the reaction NH₃(a) + Cl(a) → NH₂(a) + HCl(a) on Al-terminated (110) D0₂₃-ZrAl₃ was studied in harmonic transition-state theory on r2SCAN+rVV10//rev-vdW-DF2 (remark: the same calculation in rev-vdW-DF2 missed its lab check on barriers), where its log10(kf/s⁻¹) at 200 °C, per site at unit coverages equals -4.2, its log10(kf/s⁻¹) at 300 °C, per site at unit coverages equals -1.3, its log10(kf/s⁻¹) at 400 °C, per site at unit coverages equals 0.7 and its common logarithm of the rate constant of the back reaction in s⁻¹ per site, at 300 °C and unit coverages equals 6.5. the homogeneous gas reaction in which WHCl₄ and AlH₃ swap ligands to yield WH₂Cl₃ and AlH₂Cl was studied in CCSD(T)//ωB97X-D3(BJ) (remark: not checked against measurements; a structure keeps a stray imaginary mode; strong spin-orbit coupling is left out), where its ΔHr(T = 298 K) equals -92.1 kJ mol⁻¹. Co(acac)2 adsorbed on Co/Si-terminated CoSi(100) precovered with 10.2 H per nm² (1.56 nm² cell, acac: acetylacetonate) was studied in rev-vdW-DF2, where its q_ads (Bader) equals -0.23 e, its adsorption-induced work function change equals -1.08 eV and its harmonic ν_max of the adsorbate equals 3099 cm-1. Within r2SCAN+rVV10, Sr-doped monoclinic HfO₂ (P21/c) with Sr on 6.25% of cation sites and charge-compensating vacancies on 3.12% of O sites (clamped to the polar phase's (001) plane at -2% biaxial strain, in its own lowest orientation, one quasi-random Hf30Sr2O62 cell) (remark: not checked against measurements) is found to have an energy relative to the polar orthorhombic Pca2_1 film of 10.5 meV per formula unit.